compound  space group  system  theory  remark  result
boron monosulfide (BS)  R-3m  -  DFT-HSE06  -  net magnetic moment 0.0 μB/atom
Hg1 Mg5 Pt6  P4/mmm  (001) surface  DFT-r2SCAN  -  adsorption energy of whole H2S in r2SCAN -0.27 eV
C8 Nb2 O2 W7  R3m  (01-12) surface  DFT-r2SCAN  perhaps lowered by a distortion  surface energy 3.1 J/m2
O6 Ti8 Zr1  P2/m  -  DFT-r2SCAN  -  volume 12 Å³/atom
Eu2 O3 Pr1  P-3m1  -  DFT-r2SCAN  -  density 8.49 g/cm³; energy above competing phases 10 meV/atom; states at Fermi level 0.31 per eV per atom
Ba3TiSnS7  P63  (20-21) surface  DFT-r2SCAN  -  surface energy 0.5 J/m2
B14 Cd6 O42 Tc1 Zr7  R-3  -  DFT-r2SCAN  the magnetic order is undecided  net magnetic moment 0.1 μB/atom
Y3ThGe3  R3c  -  DFT-r2SCAN  -  mean energy of a set of vacancies 1.77 eV
Cd2 In2 Se5  C2  -  r2SCAN+rVV10  -  net magnetic moment 0.0 μB/atom
lutetium gallium garnet (Lu3Ga5O12)  Ia-3d  (100) surface  DFT-r2SCAN  may be polar  surface energy 2.1 J/m2
H5 Na4 Rh1  I4/m  (310) surface  r2SCAN+rVV10  -  surface energy 0.2 J/m2
Pd2 Re1  P-3m1  (0001) surface  r2SCAN+rVV10  -  surface energy 1.8 J/m2
Hf3 O8 Sn1  P-1  -  DFT-r2SCAN  -  volume 12 Å³/atom
RbVN2  I-42d  -  DFT-HSE06  -  calculated band gap 1.4 eV
Al1 Li2 O4 Pr1  I-42m  -  DFT (LDA)  -  bulk modulus 141 GPa
Be2 Mg1 Te4 Zn1  Pc  -  r2SCAN+rVV10  -  volume 26 Å³/atom